1. Y4Hf3Ge3O18 (Cm): vdW-DF3-opt1 me* 0.64 mₑ
2. Fr3RbAg4 (Pmmm): HSE06 mean density of states in a window of roughly ±0.2 eV centred on EF 0.060 states/eV per atom
3. LiYI4 (C2/m): PET-OMat-S+D3(BJ) (machine-learned potential) V/N 36.0 Å^3/atom
4. Ag4Cu2Sn2SOTe6 (Cm): r²SCAN calculated E_gap 0.00 eV
5. V3NbMn4 (Pmmm): r²SCAN (remark: doubtful: it includes the strain energy of another functional's geometry) formation energy -0.07 eV per atom
6. RhCo4Ni (P3m1): r²SCAN mean density of states in a window of roughly ±0.2 eV centred on EF 0.806 states/eV per atom, near-EF spin polarization -64.34 %, maximum site-projected spin moment 2.049 μB
7. Cs3NaAu2Sb2 (Pm): PBEsol formation energy -0.44 eV per atom
8. Ba3FeSn2O9 (P-3m1): LDA+U mean density of states in a window of roughly ±0.4 eV centred on EF 0.379 states/eV per atom, near-EF spin polarization 23.15 %, maximum site-projected spin moment 3.855 μB
9. LaYTa2O8 (C2): r²SCAN (remark: doubtful) me* 1.36 mₑ
10. 3R-MoS2: r2SCAN50 calculated E_gap 3.65 eV
11. FePt2Ni (I4/mmm): PBEsol V/N 13.1 Å^3/atom
12. LaAuPb (P6_3mc): SevenNet-l3i5 (machine-learned potential) bulk modulus B 61 GPa